According to DFT-r2SCAN, tetragonal BaMoO4 has an electron effective mass m* of 3.27 mₑ.
At the r²SCAN+rVV10 level, beta-Cu2HgI4 shows an electron effective mass m* of 0.27 mₑ.
According to DFT-r2SCAN, TlAlO2 (Fd-3m) has an electron effective mass m* of 0.69 mₑ.
At the DFT-r2SCAN level, Ba2PbWO6 (C2/m) shows an electron effective mass m* of 0.66 mₑ.
According to HSE06 with spin-orbit coupling where it matters, orthorhombic NaCaIBr2 (Cmcm) (carriers: both) has an electron effective mass m* of 0.33 mₑ.
At the DFT-r2SCAN level, P-AuBr shows an electron effective mass m* of 0.63 mₑ.
According to DFT-r2SCAN, rhombohedral ordered Mg0.5Cd0.5Cl2 (R-3m) has an electron effective mass m* of 0.56 mₑ.
At the DFT-r2SCAN level, orthorhombic YSeI (Pmmn) shows an electron effective mass m* of 1.12 mₑ.
At the DFT-r2SCAN level, ThTe2I2 (P-1) shows an electron effective mass m* of 1.51 mₑ.
At the DFT-r2SCAN level, Al2TeO6 (P42/mnm) shows an electron effective mass m* of 0.48 mₑ.
According to r²SCAN+rVV10, SiS2 (P42/nmc) has an electron effective mass m* of 0.41 mₑ.
According to DFT-r2SCAN, malayaite (CaSnSiO5) has an electron effective mass m* of 0.45 mₑ.
According to r²SCAN+rVV10, orthorhombic Na2SrSbH (Pmma) has an electron effective mass m* of 0.52 mₑ.
At the DFT-r2SCAN level, Sr2PdO3 (Immm) shows an electron effective mass m* of 0.52 mₑ.
According to DFT-r2SCAN, triclinic Li3ReO5 (P-1) has an electron effective mass m* of 3.55 mₑ.
At the DFT-r2SCAN level, PbS (C2/m) shows an electron effective mass m* of 0.39 mₑ. Experimentally, PbS (halite, Fm-3m) has an electron mass of 0.16 m_e (density-of-states).
At the r²SCAN+rVV10 level, orthorhombic Be2AlAsSe2 (Pmn21) shows an electron effective mass m* of 0.36 mₑ.
At the DFT-r2SCAN level, NaAuO2 (Cmcm) shows an electron effective mass m* of 0.82 mₑ.
According to r²SCAN+rVV10, monoclinic RhI3 (C2/m) has an electron effective mass m* of 1.58 mₑ.
At the DFT-r2SCAN level, rhombohedral Ca2BiAlO6 (R-3) shows an electron effective mass m* of 0.66 mₑ.
At the r²SCAN+rVV10 level, trigonal CaCd2As2 (P-3m1) shows an electron effective mass m* of 0.10 mₑ.
According to DFT-r2SCAN, rhombohedral SbAsO3 (R3m) has an electron effective mass m* of 0.50 mₑ.
According to r²SCAN+D4, γ′-GaSe (R-3m) has an electron effective mass m* of 0.16 mₑ. Measurements on GaSe (phase not stated) find an electron mass of 0.5 m_e (in the basal plane).
According to DFT-r2SCAN, trigonal PbSb2O6 (P-31m) has an electron effective mass m* of 0.43 mₑ.